Computed values

Crystal; Space group; System; Method; Result; expt.
rhombohedral NiGe(BO3)2; R-3; start: r²SCAN; spin-polarised G0W0@r2SCAN (with r2SCAN+U's spin-orbit coupling added); "spin–orbit-corrected G₀W₀(r²SCAN) bandgap 6.11 eV; energy separation between spin-up and spin-down conduction band minima from single-shot GW on r2SCAN with SOC 0.07 eV"; -
monoclinic CaPb2O2Br2; C2/m; -; optB86b-vdW; E_form -1.69 eV atom⁻¹; -
tetragonal Ru2Be2Ga; I4/mmm; (001) surface plane; the study of adsorption in HSE06 (starting from r2SCAN's structures); hybrid-DFT (HSE06) adsorption energy for *H -0.771 eV; -
Y4NiGa3; Pmm2; -; r2SCAN meta-GGA; bulk elastic modulus 72 GPa; -
triclinic NaTbP2S6; P-1; -; r2SCAN meta-GGA; "elastic shear modulus 17 GPa; Young's modulus 42 GPa"; -
monoclinic N2S3O5; P2_1/c; (100) surface plane; r2SCAN+rVV10; surface energy per unit area 0.15 J m-2; -
orthorhombic Li2PdO2; Immm; -; r2SCAN meta-GGA; "mass density 4.91 g/cc; cohesion energy 4.08 eV atom⁻¹"; density 4.85 g/cm³ (Li2CuO2 type, single crystal, X-ray density, single-crystal X-ray diffraction)
rhombohedral SrBi3Fe3TiO12; R3; -; r2SCAN+U; magnetic moment per atom 0.00 μB per atom; -